First-principles data

Compound & Theory & Remark & Result \\
\hline
a single W adatom on Cu(111) with In in a quarter of its top layer & RPBE & not checked against measurements; the adatom is metastable, as it's lower once it enters or rearranges the surface; functionals disagree on its spin; the added element's arrangement is assumed & hopping diffusion barrier E$_{hop}$ along the lowest-barrier direction 0.594 eV; adatom–substrate atom exchange barrier 0.630 eV \\
individual iridium atom adsorbed on Mo(110) bearing a (2×1) adlayer of oxygen in threefold-coordinated hollows at half-monolayer coverage & r2SCAN+rVV10 & this method missed its lab check on barriers; the adatom is metastable, as it's lower once it enters or rearranges the surface & hopping diffusion barrier E$_{hop}$ along the lowest-barrier direction 1.077 eV; adatom migration barrier for hopping in the second most favourable direction 1.673 eV \\
a single Zn adatom on monolayer MoS2 & rev-vdW-DF2 & the same calculation in r2SCAN+rVV10 missed its lab check on barriers & hopping diffusion barrier E$_{hop}$ along the lowest-barrier direction 0.010 eV \\
single Ru adatom on Ta(110) with Ir in a quarter of its top layer & RPBE & not checked against measurements; the added element's arrangement is assumed & hopping diffusion barrier E$_{hop}$ along the lowest-barrier direction 0.766 eV; adatom–substrate atom exchange barrier 0.712 eV \\